First-principles data

We ran r²SCAN on Sr<sub>2</sub>RhPd<sub>3</sub>Sb<sub>4</sub> (P-4m2, #115) and found that its resistivity–mean free path product along the worst axis is 99.0 ×10⁻¹⁶ Ω m².

When LaAgAu (P-6m2, #187) is calculated with r²SCAN, the resistivity–mean free path product along the worst axis is 17.7 ×10⁻¹⁶ Ω m².

When ZrTaSn (I4/mmm) is calculated with r²SCAN, the resistivity–mean free path product along the worst axis is 20.7 ×10⁻¹⁶ Ω m².

When Y<sub>3</sub>Ru<sub>2</sub>Sn<sub>3</sub> (C2/m, #12) is calculated with r²SCAN, the resistivity–mean free path product along the worst axis is 27.4 ×10⁻¹⁶ Ω m².